Simulation summary

When an In atom (neighbours O at 2.08, 2.14, 2.21 and 2.30 Å; H at 1.73 Å; nearest metal Zn at 3.23 Å; 1.73 Å from the defect) at interstitial H (charge -1; as H on metal; nearest metals In at 1.7 Å, Ga at 1.9 Å, Ga at 2.9 Å, In at 3.4 Å and In at 3.5 Å) in amorphous InGaZnO4 is calculated with HSE06 on r2SCAN geometries (remark: such values missed their lab check, which had only other elements; a learned potential made the glass; usually not the lowest form at this charge), the quadrupole coupling C_Q of ¹¹⁵In is -441 MHz and the field-gradient asymmetry η is 0.23.